Computed values

Crystal, Space group, Method, Result
IrNiGe2, P21/m, r2SCAN+rVV10, density of states within about 0.2 eV of the Fermi energy 0.243 states/eV per atom
Fe3TeO6, R3, rSCAN, density of states within about 0.2 eV of the Fermi energy 0.791 states/eV per atom; spin polarization near EF -12.80 %; maximum spin magnetic moment on a single atom 3.924 μ_B